Calculated properties

[r2SCAN meta-GGA] a-In-Zn-O (cation ratio In:Zn = 1:5), Zn atom (bonded to 4 O; 3.88 Å from the defect) at an O vacancy (charge 0; the missing O was bonded to 4 Zn; nearest metals Zn at 1.4 Å, Zn at 1.7 Å, Zn at 2.1 Å, Zn at 2.5 Å and Zn at 3.6 Å) (remark: not checked against measurements; a learned potential made the glass; with the core hole its sign may differ): ΔEB(Zn 1s, initial state) with respect to the pristine-film Zn average = -0.21 eV, initial-state Zn 1s core-level binding energy shift relative to the same atom in the defect-free structure = 0.39 eV
[r2SCAN meta-GGA] amorphous phase of In-Ga-Zn-O with 5:1:6 cation stoichiometry, Zn atom (bonded to 5 O; to 4 O without the defect; 3.63 Å from the defect) at an O vacancy holding one H (charge -1; as H on metal; the missing O was bonded to 2 In and 2 Zn; nearest metals In at 1.6 Å, In at 1.9 Å, In at 2.5 Å, Zn at 2.5 Å and Zn at 2.8 Å) (remark: not checked against measurements; a learned potential made the glass; it may ionize in a larger cell; metals trap two of the electrons, and in HSE06 such forms are almost never as stable as charge +1; includes a lasting rearrangement of the glass; without the cell's charged background, about 0.2 eV higher per unit of positive charge; with the core hole its sign may differ): ΔEB(Zn 1s, initial state) with respect to the pristine-film Zn average = 0.00 eV, initial-state Zn 1s core-level binding energy shift relative to the same atom in the defect-free structure = -0.54 eV
[r2SCAN meta-GGA] amorphous phase of In-Ga-Zn-O with 2:1:1 cation stoichiometry, Zn atom (bonded to 3 O; to 4 O without the defect; 2.26 Å from the defect) at an O vacancy (charge 0; the missing O was bonded to 2 In and 2 Zn; nearest metals In at 1.3 Å, In at 1.8 Å, Zn at 2.3 Å, Zn at 2.7 Å and Ga at 3.5 Å) (remark: not checked against measurements; a learned potential made the glass; includes a lasting rearrangement of the glass; with the core hole its sign may differ): ΔEB(Zn 1s, initial state) with respect to the pristine-film Zn average = 0.68 eV, initial-state Zn 1s core-level binding energy shift relative to the same atom in the defect-free structure = 0.76 eV
[r2SCAN meta-GGA] a-InGaZnO4 obtained at a quenching rate of 270 K ps⁻¹, Zn atom (bonded to 4 O; 2.71 Å from the defect) at interstitial H (charge -1; as a hydroxyl; nearest metals Ga at 2.5 Å, Zn at 2.6 Å, Zn at 2.7 Å, In at 2.7 Å and Zn at 2.8 Å) (remark: not checked against measurements; a learned potential made the glass; it may ionize in a larger cell; metals trap two of the electrons, and in HSE06 such forms are almost never as stable as charge +1; includes a lasting rearrangement of the glass; without the cell's charged background, about 0.2 eV higher per unit of positive charge; with the core hole its sign may differ): ΔEB(Zn 1s, initial state) with respect to the pristine-film Zn average = -0.23 eV, initial-state Zn 1s core-level binding energy shift relative to the same atom in the defect-free structure = -0.16 eV
[r2SCAN meta-GGA] amorphous phase of In-Ga-Zn-O with 1:1:4 cation stoichiometry, Zn atom (neighbours O at 1.97, 2.01 and 2.02 Å; H at 1.62 Å; nearest metal Zn at 2.82 Å; 1.62 Å from the defect) at an O vacancy holding two H (charge 0; as two H on metals; the missing O was bonded to 1 In and 3 Zn; nearest metals Zn at 1.9 Å, Zn at 2.1 Å, Zn at 2.3 Å, In at 2.6 Å and Zn at 3.1 Å) (remark: not checked against measurements; a learned potential made the glass; with the core hole its sign may differ): ΔEB(Zn 1s, initial state) with respect to the pristine-film Zn average = 0.67 eV, initial-state Zn 1s core-level binding energy shift relative to the same atom in the defect-free structure = 0.59 eV
[r2SCAN meta-GGA] a-Ga-Zn-O (cation ratio Ga:Zn = 1:2), Zn atom (bonded to 4 O; 3.14 Å from the defect) at an O vacancy holding one H (charge +1; as H on metal; the missing O was bonded to 1 Ga and 3 Zn; nearest metals Ga at 1.8 Å, Zn at 1.9 Å, Zn at 2.4 Å, Zn at 3.0 Å and Zn at 3.2 Å) (remark: not checked against measurements; a learned potential made the glass; without the cell's charged background, about 0.2 eV higher per unit of positive charge; with the core hole its sign may differ): ΔEB(Zn 1s, initial state) with respect to the pristine-film Zn average = -0.35 eV, initial-state Zn 1s core-level binding energy shift relative to the same atom in the defect-free structure = -0.10 eV
[r2SCAN meta-GGA] amorphous phase of In-Ga-Zn-O with 5:1:3 cation stoichiometry, Zn atom (bonded to 4 O; to 5 O without the defect; 3.99 Å from the defect) at an O vacancy (charge 0; the missing O was bonded to 2 In, 1 Ga and 1 Zn; nearest metals Ga at 1.7 Å, Zn at 1.7 Å, In at 2.5 Å, In at 3.0 Å and Ga at 3.5 Å) (remark: not checked against measurements; a learned potential made the glass; with the core hole its sign may differ): ΔEB(Zn 1s, initial state) with respect to the pristine-film Zn average = -0.60 eV, initial-state Zn 1s core-level binding energy shift relative to the same atom in the defect-free structure = -0.04 eV
[r2SCAN meta-GGA] amorphous phase of In-Ga-Zn-O with 1:1:2 cation stoichiometry, Zn atom (bonded to 4 O; 2.41 Å from the defect) at interstitial H (charge -1; as a hydroxyl; nearest metals Zn at 2.3 Å, Zn at 2.4 Å, In at 2.5 Å, Ga at 2.6 Å and Ga at 2.8 Å) (remark: not checked against measurements; a learned potential made the glass; it may ionize in a larger cell; metals trap two of the electrons, and in HSE06 such forms are almost never as stable as charge +1; without the cell's charged background, about 0.2 eV higher per unit of positive charge; with the core hole its sign may differ): ΔEB(Zn 1s, initial state) with respect to the pristine-film Zn average = 0.50 eV, initial-state Zn 1s core-level binding energy shift relative to the same atom in the defect-free structure = 0.39 eV
[r2SCAN meta-GGA] amorphous phase of In-Ga-Zn-O with 1:3:2 cation stoichiometry, Zn atom (bonded to 4 O; 2.57 Å from the defect) at an O vacancy holding two H (charge 0; as two H on metals; the missing O was bonded to 1 In, 1 Ga and 2 Zn; nearest metals Zn at 1.7 Å, Ga at 1.9 Å, Zn at 2.3 Å, In at 2.4 Å and Zn at 3.5 Å) (remark: not checked against measurements; a learned potential made the glass; with the core hole its sign may differ): ΔEB(Zn 1s, initial state) with respect to the pristine-film Zn average = 0.00 eV, initial-state Zn 1s core-level binding energy shift relative to the same atom in the defect-free structure = -0.01 eV
[r2SCAN meta-GGA] a-Ga-Zn-O (cation ratio Ga:Zn = 1:5), Zn atom (bonded to 3 O and 1 H; to 4 O without the defect; 1.83 Å from the defect) at an O vacancy holding one H (charge +1; as H on metal; the missing O was bonded to 4 Zn; nearest metals Zn at 1.8 Å, Zn at 1.9 Å, Zn at 1.9 Å, Zn at 2.7 Å and Ga at 3.8 Å) (remark: not checked against measurements; a learned potential made the glass; without the cell's charged background, about 0.2 eV higher per unit of positive charge; with the core hole its sign may differ): ΔEB(Zn 1s, initial state) with respect to the pristine-film Zn average = 1.23 eV, initial-state Zn 1s core-level binding energy shift relative to the same atom in the defect-free structure = 0.96 eV
[r2SCAN meta-GGA] amorphous Ga-Zn oxide (Ga:Zn = 1:1), Zn atom (bonded to 4 O; 3.66 Å from the defect) at an O vacancy (charge 0; the missing O was bonded to 2 Ga and 1 Zn; nearest metals Zn at 1.6 Å, Ga at 1.6 Å, Ga at 2.7 Å, Zn at 3.7 Å and Ga at 3.7 Å) (remark: not checked against measurements; a learned potential made the glass; with the core hole its sign may differ): ΔEB(Zn 1s, initial state) with respect to the pristine-film Zn average = 0.23 eV, initial-state Zn 1s core-level binding energy shift relative to the same atom in the defect-free structure = 0.05 eV
[r2SCAN meta-GGA] a-Ga-Zn-O (cation ratio Ga:Zn = 2:1), Zn atom (bonded to 3 O and 1 H; to 4 O without the defect; 1.69 Å from the defect) at an O vacancy holding one H (charge -1; as H on metal; the missing O was bonded to 2 Ga and 1 Zn; nearest metals Ga at 1.3 Å, Ga at 2.0 Å, Zn at 2.1 Å, Ga at 3.1 Å and Ga at 3.3 Å) (remark: not checked against measurements; a learned potential made the glass; metals trap two of the electrons, and in HSE06 such forms are almost never as stable as charge +1; without the cell's charged background, about 0.2 eV higher per unit of positive charge; with the core hole its sign may differ): ΔEB(Zn 1s, initial state) with respect to the pristine-film Zn average = 0.82 eV, initial-state Zn 1s core-level binding energy shift relative to the same atom in the defect-free structure = 0.52 eV